Calculated properties

- Janus SSeSn (P3m1, No. 156), 2D form, 2-layer: LDA (VWN) (remark: doubtful: it includes the strain energy of another functional's geometry) cleavage energy 0.20 J/m²
- Al4AsGa4Sb7 (R3m, No. 160): PBEsol volume 28.1 Å³ per atom
- barium tin titanium oxide Ba2SnTiO6 (Amm2, No. 38), neutral missing O atom (v(O)) (next to 1 Sn and 1 Ti), calculated in a cell of 30 atoms: PBEsol mean outward shift of the defect site's first shell of neighbours -0.095 Å, largest shift of a host atom 0.383 Å
- rutile VO2 (P42/mnm), (100) surface, 6.8 Å film: PBEsol work function 5.71 eV [measured: VO2 (P21/c): work function 4.81 eV]
- HfSSe (P3m1, No. 156): r2SCAN mean electron effective mass 0.54 electron masses
- HfO4Si (Cmmm, No. 65), (010) face, 9.8 Å thick film: PBEsol surface energy 1.54 J/m²
- iron cobalt boride Fe3CoB4 (Pmn21, No. 31): MACE-MPA-0 (machine-learned potential) formation energy -0.38 eV per atom
- gallium aluminum nitride Ga2AlN3 (I-4m2, No. 119), S at the N position (S(N)) (next to 4 Ga), 1 of 15 replaced: PBEsol lattice constant a 3.195 Å, lattice constant c 13.55 Å, mean distance from the doped site to its 4 nearest neighbours 2.275 Å, change in volume per atom 4.213 %
- BrClCuH4O4Pb2 (P4mm, No. 99): PBE+U net magnetic moment 0.08 μB per atom
- ReSTe (F-43m), (001) surface, 15.3 Å film: PBE work function 4.72 eV
- NiPt intermetallic (P-6m2, No. 187), (11-20) face, 5.4 Å thick film: AM05 work function 4.77 eV
- gallium aluminum nitride GaAlN2 (P3m1, No. 156): B3LYP calculated widest gap near the Fermi level 4.693 eV, calculated gap between filled and empty levels 4.693 eV